Simulation summary

1. C$_{12}$H$_{6}$N$_{2}$O$_{2}$S (No. 14), at a pressure of 2 GPa: r2SCAN+D3(BJ) harmonic mean of the directional hole effective masses 2.037 m₀
2. Hg$_{3}$ZnSTe$_{3}$ (No. 160), [11$\bar{2}$0]–[0001] shear strain: +3.6%: r2SCANh theoretical band gap E$_{g}$ 0.6 eV
3. Zr$_{3}$TiO$_{8}$ (No. 215), under biaxial strain of +2.4% in the (001) plane, other dimensions fixed: GGA-PBEsol strain energy 18.48 meV/atom, mean in-plane normal stress in the tension-positive convention 11.26 GPa
4. PtN$_{2}$ (No. 205), under biaxial strain of +1.6% in the (001) plane, other dimensions fixed: GGA-PBEsol theoretical smallest direct gap 1.481 eV
5. MgCd$_{2}$Cl$_{6}$ (No. 12), at the lattice parameters of MgZn$_{2}$Cl$_{6}$: GW (G₀W₀@PBE) theoretical smallest direct gap 6.051 eV
6. Zr$_{2}$Ti$_{3}$Si$_{4}$ (No. 14): r2SCAN meta-GGA ΔH$_{f}$ -1.0 eV atom⁻¹
7. Cu2Zn2F7 (C2/m), on the lattice of Ag2Zn2F7: GGA-PBEsol highest spin moment of any atom 0.402 Bohr magnetons
8. GaO (No. 44): HSE12s conduction-band effective mass 0.27 m₀
9. Ti3STe5 (P3m1), +3% biaxial strain in the (0001) plane: LAK DOS near E$_{F}$ (about ±0.2 eV) 0.480 states/eV per atom
10. LuB$_{12}$ (No. 225): PET-OMat-S (machine-learned potential) volume 8 Å³ per atom
11. MnNi5Fe2 (I4/mmm), -3% biaxial strain in the (001) plane, other dimensions held: MACE-MPA-0 (machine-learned potential) strain energy 28.26 meV/atom, mean in-plane normal stress in the tension-positive convention -14.21 GPa
12. LaAuO2 (Pnnm), +1.5% biaxial strain in the (010) plane: HLE17 harmonic mean of the directional hole effective masses 1.324 m₀